First-principles data

Sr2CaBiO6 (P2_1/c) | hybrid DFT (HSE06) | maximum absolute site-projected moment within O spheres: 0.25 μB
Ca2CoZrO6 (P2_1/c) | hybrid DFT (HSE06) | maximum absolute site-projected moment within Co spheres: 1.00 μB
Ti2O2(PO4) (C2/m) | hybrid DFT (HSE06) | maximum absolute site-projected moment within Ti spheres: 0.63 μB
LaAg2MnCl8 (P-1) | hybrid DFT (HSE06) | maximum absolute site-projected moment within Mn spheres: 3.77 μB